Crystal; Space group; Case; Method; Remark; Result
O vacancy with added H near the interface of amorphous Al2O3 on β-Ga2O3(-201); -; 5.0 Å into the amorphous Al2O3 from interface 1; DFT-r2SCAN; "one site in one model; the passivant doesn't stay bonded at the defect; this method missed its lab check"; "O–H interatomic distance, q = +3 0.991 angstrom; harmonic O-H stretching-mode wavenumber (q = +3) 3213 1/cm; anharmonic O–H stretch-mode frequency at charge state +3 2908 1/cm; harmonic O-D bond-stretching wavenumber, charge state q = +3 2339 1/cm; anharmonic O-D LVM wavenumber, q = +3 2179 1/cm"
hafnon (HfSiO4); -; Ti-on-Hf substitution neighboring an Al-on-Si substitution, charge +2, spin 3/2, about C1 symmetry, nucleus: O with 1 Al at 1.79 Å and 1 Ti at 1.97 Å, 2.81 Å from the atom with the most spin; DFT-HSE06; -; "principal component of A(¹⁷O) with the smallest absolute value 3.74 MHz; ¹⁷O principal hyperfine coupling constant (middle by magnitude) 11.7 MHz; largest-magnitude principal value of the ¹⁷O hyperfine tensor -90.1 MHz; A_iso^core(¹⁷O) 31.9 MHz"
amorphous In-Ga-Zn oxide (In:Ga:Zn = 1:4:1); -; "O atom (bonded to 2 Ga and 1 Zn; 3.15 Å from the defect) at an O vacancy holding one H (charge +1; as H on metal; the missing O was bonded to 3 Ga; nearest metals Ga at 1.8 Å, Ga at 2.0 Å, Ga at 2.5 Å, Ga at 3.4 Å and In at 3.6 Å)"; LAK on r2SCAN geometries; "such values missed their lab check; a learned potential made the glass"; ¹⁷O QCC (C_Q) -4.83 MHz
a-In–Ga–Zn–O with cation ratio In:Ga:Zn = 2:3:1; -; "O atom (bonded to 2 Ga and 1 Zn; 3.81 Å from the defect) at interstitial H (charge +1; as a hydroxyl; nearest metals Ga at 2.6 Å, Ga at 2.6 Å, In at 2.7 Å, Zn at 2.8 Å and Ga at 2.8 Å)"; HSE06 on r2SCAN geometries; "such values missed their lab check; a learned potential made the glass; includes a lasting rearrangement of the glass"; ¹⁷O QCC (C_Q) 4.85 MHz
thermally driven ALD of Rh on rhodium (100) by successive doses of (1,5-cyclooctadiene)(2,4-pentanedionato)rhodium, O2 and H2; -; doses: 10 Pa for 2 s then 100 Pa for 10 s then 100 Pa for 10 s, with 5 s purges, acac: acetylacetonate, cod: 1,5-cyclooctadiene; a mean-field microkinetic model on rev-vdW-DF2 (worse than guessing on published processes); "this model missed its lab check; the model has no sink for the precursor's carbon, so any that stays limits growth; saturation is unsure, as dense layers rebuild the surface; no growth of Rh; that may be false, as this functional puts deposition too far uphill"; net Rh loading per cycle at T = 100 °C 0.00 atoms/nm²
the aqueous cleavage of the Si-N bond of SiF3-NHSiH3 (a cluster model of silicon nitride) by NH2O⁻; -; 3 further explicit waters, etchant at 1 mol/L, associative path; DLPNO-CCSD(T)/CBS//B3LYP-D4 plus ωB97M-V/SMD solvation; this method missed its lab check; G(TS2) − ΣG(isolated reactants) for the Si–O bond-forming step at 25 °C -13.2 kJ/mol
AbC–AbbA-stacked parallel van der Waals heterobilayer of GaSe-type AlS on PtS2; -; sites lettered from the bottom, anions in capitals, strained to a common lattice; HSE06-D3(BJ) on r2SCAN+rVV10 geometries; not checked against measurements; electrostatic potential step Δφ across the slab (vacuum above minus below) 165.5 mV
Al3 Ni2; P-3m1, #164; Ti-on-Ni substitution; DFT-r2SCAN; -; "partial charge on titanium from Bader analysis 0.85 e; magnetic moment on the Ti atom 0 Bohr magnetons; relaxation volume 13.3 Å3; shortest Ti-Al interatomic distance 2.50 angstrom; shortest Ti-Ni interatomic distance 2.60 angstrom"
a-In-Zn-O (cation ratio In:Zn = 1:1); -; "O atom (bonded to 4 In; 2.91 Å from the defect) at an O vacancy holding one H (charge +1; as H on metal; the missing O was bonded to 2 In and 2 Zn; nearest metals Zn at 1.9 Å, In at 2.1 Å, Zn at 2.6 Å, In at 3.0 Å and In at 3.6 Å)"; DFT-r2SCAN; "not checked against measurements; a learned potential made the glass; without the cell's charged background, about 0.2 eV higher per unit of positive charge; with the core hole its sign may differ"; "initial-state chemical shift of the O 1s binding energy from its mean in the defect-free film -0.20 eV; O 1s binding energy shift in the initial-state approximation, relative to the same atom without the defect -0.02 eV"
HCOOH* → CHOH* + O* on ethylbenzene-precovered Mo(321) (1.2 molecules/nm²); -; 1.67 nm² cell, PhEt: ethylbenzene; RPBE//rev-vdW-DF2; any barrier to entering the layer is left out; apparent activation energy relative to the gas-phase reactant -0.54 eV
loss of one H atom from adsorbed PH3 to the surface, forming PH2* and H*, on Si-terminated Mo5Si3(110); -; -; rev-vdW-DF2; not checked against measurements; ΔE_rxn (species adsorbed separately) -0.96 eV
β-Si3N4; -; H interstitial defect neighboring a Ge-on-Si substitution, net spin 1 μB at charge -2 and 0 μB at charge -3, in a metastable form at charge -3; HSE06 + one-dimensional multiphonon theory; "it has rearranged away from the named sites; one charge is never the lowest (negative U); the pair isn't bound at some charges; the repulsion is overstated; depends on where the coupling is taken; such values missed their lab check badly, and real capture can be far faster"; "σ_n (direct multiphonon, 300 K, q = -2) 2e-24 cm²; σ_n (direct multiphonon, 450 K, q = -2) 1.2e-22 cm²; direct multiphonon electron capture coefficient at room temperature for the defect in charge state -2 2.8e-17 cm³/s"
Si(111)-2×2 with adatoms plus rest atoms, clean; -; "surface Si atom (bonded to 3 Si, and to C of the adsorbate; 1.1 Å below the adsorbate-free surface's top heavy atom; one of 2 alike) beside reacted InMe3 (split into CH3In (on Si) and 2 × CH3 (on Si)), coverage 0.65 per nm²"; PBEsol ΔSCF on r2SCAN+rVV10 geometries; "its lab check passed, but had no case like this; the real surface's full reconstruction is left out; other products may be lower"; "Si 2p3/2 core-level binding energy (CLBE, from the surface's pre-adsorption vacuum level, aligned to one measured peak) 104.27 eV; XPS chemical shift of Si 2p3/2 from the substrate component 0.05 eV"
2H-MoTe2; P63/mmc, #194; Ir-on-Mo substitution; r2SCAN+rVV10; the spin is unsure; "unpaired electron count at charge +1 0.0; unpaired electron count at charge 0 1; Ir local moment for q = 0 (PAW sphere) 0.14 Bohr magnetons"
(101) face of α-cristobalite (SiO2) bearing 4.9 single silanols (≡Si–OH) per square nanometre; -; "reaction O-SiH2(NHtBu)* + NH3 → O-SiH(NH2)(NHtBu)* + H2 (co-reactant's ligand exchange; following O-H* + SiH2(NHtBu)2 → O-SiH2(NHtBu)* + tBuNH2; the grafted Si is bonded to one O of the surface), 1.63 nm² cell"; transition-state theory on HSE06-D3(BJ)//r2SCAN+rVV10 with a ωB97M-V cluster correction; "r2SCAN+rVV10 missed its lab check on barriers; a higher saddle may lie on the way"; "log10 of the barrier-crossing rate in s⁻¹ per vacant site from the gas phase at 100 °C and 1 Torr -13.8; log10 of the barrier-crossing rate in s⁻¹ per vacant site from the gas phase at 200 °C and 1 Torr -10.8; log10 of the barrier-crossing rate in s⁻¹ per vacant site from the gas phase at 300 °C and 1 Torr -8.8; log10 of the barrier-crossing rate in s⁻¹ per vacant site from the gas phase at 400 °C and 1 Torr -7.3; log10 k for the surface reaction of the adsorbed reactant (k in s⁻¹, 100 °C) -11.9; log10 k for the surface reaction of the adsorbed reactant (k in s⁻¹, 200 °C) -7.1"
amorphous In-Ga oxide (In:Ga = 1:1); -; "O atom (neighbours Ga at 1.89 Å (which has 4 O), Ga at 1.93 Å (4 O), Ga at 1.97 Å (5 O); 2.45 Å from the defect) at an O vacancy holding two H (charge 0; as two H on metals; the missing O was bonded to 3 Ga; nearest metals Ga at 1.6 Å, Ga at 2.1 Å, Ga at 2.4 Å, In at 3.3 Å and Ga at 3.4 Å)"; DFT-r2SCAN; "such values missed their lab check; a learned potential made the glass; includes a lasting rearrangement of the glass"; "¹⁷O QCC (C_Q) 4.99 MHz; asymmetry parameter η of the electric field gradient tensor 0.54"
a-In–Ga–Zn–O with cation ratio In:Ga:Zn = 1:2:1; -; "Ga atom (bonded to 4 O; 3.55 Å from the defect) at interstitial H (charge -1; as a hydroxyl; nearest metals Ga at 2.4 Å, Zn at 2.6 Å, In at 3.0 Å, Ga at 3.1 Å and Ga at 3.5 Å)"; DFT-r2SCAN; "such values missed their lab check; a learned potential made the glass; it may ionize in a larger cell; metals trap two of the electrons, and in HSE06 such forms are almost never as stable as charge +1; the sign means little, as η is near 1"; "⁷¹Ga quadrupolar coupling constant C_Q 11.7 MHz; asymmetry parameter η of the electric field gradient tensor 0.90"
Al(C2H5)I* → AlI* + C2H5* on D0₂₃ ZrAl3(110) (Al-terminated); -; -; RPBE//rev-vdW-DF2; -; activation energy from the adsorbed reactant 0.49 eV
near-interfacial As-centered dangling bond (back-bond atoms: 2 Ga) in Al2O3-covered, As-terminated GaAs(001); -; 0.7 Å into the GaAs from interface 1, the upper As-terminated (001) face of GaAs against Al2O3, total charge 0, reaction: among the atoms of As-H + H2O, a step that breaks As-H and O-H and forms As-As, Al-O and H-H; RPBE; "one path at one site in one model; not checked against measurements"; reaction energy, ΔE -0.79 eV
uncoated rutile-phase GeO2(110); -; ordered monolayer of the sulfonic acid C8H18O3S (R-SO3H → RSO3* + H*, R = octyl, H* on a surface anion), 3.74 molecules per nm², 2 per cell; rev-vdW-DF2; "this kind of calculation missed its lab check; sensitive to the slab's thickness; such changes were mostly too negative"; coating-induced vacuum level shift without band bending -1.57 eV
Si-N cleavage reaction in the SiN_x wet etch by aqueous HF (model cluster Si(NH2)3-NH2); -; no further explicit waters, etchant at 1 mol/L, associative path; LC-ωPBE-D3(BJ)/SMD//B3LYP-D4; "this method missed its lab check; the change with temperature is unreliable; ωB97M-V's Si-N barriers are far below those from measured etch rates"; per-bond log10 TST rate (rate in s⁻¹) for 1 M etchant at T = 80 °C 7.3
Al3Hf; I4/mmm; free-standing 2.96 nm thick (101) film, D022 structure, 33 atomic layers, both faces Al-terminated and cut 0.90 Å above the next Al layer, 300 K, current along [1-1-1]; DFT-r2SCAN; "not checked against measurements; partly reconstructed from the ideal cut"; "ballistic-limit G/W 14.9 G₀/nm; ballistic conductance per unit area 0.392 ×10¹⁵ S/m²; area-normalized ballistic conductance relative to bulk 0.808; bulk-normalized conductivity (CRTA, same τ as bulk) 0.669"
Ru(CO)2 adsorbed on the Ru(0001) surface precovered with 7.9 × 10^14 CO/cm²; -; 1.02 nm² cell; RPBE//rev-vdW-DF2; "the same calculation in rev-vdW-DF2 missed its lab check on clean surfaces; an adsorbed state may be short-lived; a ligand is bound by another atom than usual"; change in adsorbate binding energy from the clean surface (positive = weakened, negative = strengthened) 1.28 eV
α-In2Se3-structured AlInSeTe2 monolayer ordered Te-Al-Se-In-Te from its bottom face; -; relaxed from a polar start, fourfold metal below and sixfold above; DFT-PBEsol; not checked against measurements; "valence-band maximum (VBM) vs. vacuum above the slab -5.342 eV; conduction band edge with respect to the vacuum level above the slab -4.612 eV"